DFT results

## Mo1 P2 (space group C2/m)
WC results
enthalpy of formation: -0.59 eV per atom

## SnCd2Zn2Te5 (space group R3m)
PET-OMat-S (machine-learned potential) results
enthalpy of formation: -0.36 eV per atom

## Ag1 Ir1 La2 (space group P2<sub>1</sub>/m)
DFT-r2SCAN results
enthalpy of formation: -0.62 eV per atom

## LaPdSiN (space group P4/nmm)
r2SCAN+SOC results
enthalpy of formation: -1.26 eV per atom

## Br1 Cl3 Cs1 Rb1 Tl2 (space group Pm)
PET-OMAD-S (machine-learned potential) results
enthalpy of formation: -1.44 eV per atom

## Na1 Se1 (space group P-62m)
DFT (LDA) results
remark: doubtful
enthalpy of formation: -0.87 eV per atom
experiment: formation enthalpy = -194.2 kJ/mol

## Ca1 Cu1 Si3 (space group I4mm)
DFT-PBEsol results
enthalpy of formation: -0.34 eV per atom

## K2 Na4 Rb2 S1 Se3 (space group I4mm)
SevenNet-0 (machine-learned potential) results
enthalpy of formation: -1.10 eV per atom

## Ge1 Si2 Ta2 V1 (space group Cmmm)
optPBE-vdW results
enthalpy of formation: -0.10 eV per atom

## Al1 Ga1 S4 Sr1 (space group I222)
optB88-vdW results
enthalpy of formation: -1.51 eV per atom

## ZrTaAlC (space group P63mc)
PET-MAD-S 1.6 (machine-learned potential) results
enthalpy of formation: -0.69 eV per atom

## In2 Pd1 Rh1 (space group Fm-3m)
PET-OMat-S (machine-learned potential) results
enthalpy of formation: -0.42 eV per atom

## Ni1 P2 Si1 (space group P-4m2)
DFT (LDA) results
enthalpy of formation: -0.32 eV per atom

## Ag2 Li1 S4 Sb1 (space group I-4)
DFT-HSE06 results
enthalpy of formation: -0.45 eV per atom

## Ca1 Cu2 Ga1 Ge1 (space group I4mm)
DFT (LDA) results
enthalpy of formation: -0.38 eV per atom

## Al2 As1 In2 N1 P2 (space group Pm)
TPSS results
remark: doubtful: it includes the strain energy of another functional's geometry
enthalpy of formation: -0.38 eV per atom

## CoGaGe (space group F-43m)
r2SCAN+rVV10 results
enthalpy of formation: -0.09 eV per atom

## ZnTa2O6 (space group C2)
DFT-HSE06 results
enthalpy of formation: -2.60 eV per atom

## Cd1 Pb2 Se4 Sn1 (space group P2/m)
r2SCAN+rVV10 results
enthalpy of formation: -0.60 eV per atom

## Cu4PtAl5 (space group P4/mmm)
WC results
remark: doubtful: it includes the strain energy of another functional's geometry
enthalpy of formation: -0.34 eV per atom

## Ga1 La4 Zn3 (space group R-3m)
DFT-PBEsol results
enthalpy of formation: -0.35 eV per atom

## Bi1 Nb5 (space group Cmmm)
SevenNet-l3i5 (machine-learned potential) results
remark: doubtful: it relaxed to a cell whose proportions differ from the given one's by over 8%
enthalpy of formation: 0.13 eV per atom

## Cd3HgZn2Se6 (space group Cm)
r2SCAN+SOC results
enthalpy of formation: -0.70 eV per atom

## Au4 In1 Y1 (space group Cmmm)
BLYP results
enthalpy of formation: -0.52 eV per atom